DFT results

perovskite CaZrO3, (111) film at 0% biaxial strain, space group P21/c | r2SCAN+rVV10 (remark: not checked against measurements) | effective co-ordination number of zirconium 6 | largest zirconium shift from the ideal position 0.00 Å | largest oxygen shift from the ideal position 0.66 Å
monoclinic (P21/c) ZrO2 with S on 3.12% of the anion sites, stress-free, Zr32O62S2 cell | r2SCAN+rVV10 | ECN(Zr) 6.6 | mean interatomic distance from Zr to its bonded neighbors 2.152 Å | ECN(O) 3.4 | mean interatomic distance from O to its bonded neighbors 2.149 Å | ECN(S) 3.6 | mean interatomic distance from S to its bonded neighbors 2.536 Å
antipolar orthorhombic (Pbca) ZrO2, clamped to the polar phase's (001) plane at +2% biaxial strain, in its own lowest orientation | r2SCAN+rVV10 | ECN(Zr) 6.8 | mean interatomic distance from Zr to its bonded neighbors 2.163 Å | ECN(O) 3.4 | mean interatomic distance from O to its bonded neighbors 2.161 Å